Simulation summary

zinc-blende CdSe (F-43m), point defect Na_{i} by the study of a defect (r2SCAN, against HSE06's band edges) => defect's formation energy in mid-gap, under the growth that favours it -0.05 eV, interstitial's formation energy in mid-gap, from its element -1.28 eV
orthorhombic CdInSbTe (Pmm2) by G0W0 from r2SCAN (with r2SCAN's spin-orbit coupling added) => computed least direct gap by G0W0 with spin-orbit coupling 0.50 eV, computed excess of the least direct gap over the band gap by G0W0 with spin-orbit coupling 0.00 eV
wurtz-stannite CdCu2S4Si, point defect H_{i} by the study of a defect (r2SCAN, against HSE06's band edges) => defect's formation energy in mid-gap, under the growth that favours it 2.01 eV
orthorhombic AgIn3Sb2Te2 (Cmm2) by r2SCAN+rVV10 => bulk modulus 42 GPa
rhombohedral F6SiZn (R-3) by r2SCAN+rVV10 => density 4.05 g/cm³, energy above competing phases -47 meV/atom, cohesive energy 4.63 eV/atom
HfNbGaC (P63mc), (0001) surface, slab: large by DFT-r2SCAN => adsorption energy of CO by r2SCAN -3.026 eV
FePt5 (Cmmm), (151) surface by DFT-r2SCAN => work function 5.28 eV
hexagonal AlN3Ti2V2(10-10) slab (P63/mmc) by the study of adsorption in HSE06 (starting from r2SCAN's structures) => adsorption energy of H by HSE06 -0.67 eV, adsorption energy of Cl by HSE06 -1.68 eV, adsorption energy of H less that of Cl by HSE06 1.01 eV
triclinic Fe7LuO32P8 (P1) by r2SCAN+U => energy of formation -2.28 eV/atom
orthorhombic CsCuLu2Se4(001) slab (Cmcm) by DFT-r2SCAN => surface energy 0.40 J/m2
Y2Te5 (P4/nmm) by DFT-HSE06 => computed band gap 0.00 eV
triclinic Al8K8Li31O32 (P1) by DFT-r2SCAN => computed band gap 0.11 eV